First-principles data

Calculations on CaInGa in P63/mmc (no spin) with r²SCAN yield a ΔEf of -0.49 eV atom⁻¹.
Calculations on BiNiReO₆ in P2₁ with r²SCAN yield a ΔEf of -1.48 eV atom⁻¹.
Calculations on KHg(CN)₂I in Cmcm with r2SCAN+rVV10 yield a ΔEf of -0.13 eV atom⁻¹.
Calculations on Ir₂GeSi in P2₁/m with r²SCAN yield a ΔEf of -0.53 eV atom⁻¹.
With r²SCAN, we obtain for KRhSn₂S₆ in P3̄1m a ΔEf of -0.81 eV atom⁻¹.
With r²SCAN, we obtain for NaLaPb in Pnma a ΔEf of -0.56 eV atom⁻¹.
Calculations on ScAlO₃ (scandium aluminate) in R3̄c with GGA-PBE yield a ΔEf of -3.15 eV atom⁻¹.
Calculations on Li₂MgTiO₄ in Aem2 with r²SCAN yield a ΔEf of -2.87 eV atom⁻¹.